Computed values

PdSn3/6H-SiC(0001) metal-semiconductor junction / r2SCAN with HSE06 band edges (remark: this method failed its lab check) / barrier height Φ_Bn: 1.34 eV / barrier height Φ_Bp: 1.57 eV
monoclinic TiS3(001) covered by hexagonal Pd2Si(10-10) / r2SCAN+rVV10 with HSE06 band edges (remark: this method failed a lab check: a barrier's change between two metals on one substrate) / barrier height Φ_Bn: 0.29 eV / barrier height Φ_Bp: 0.80 eV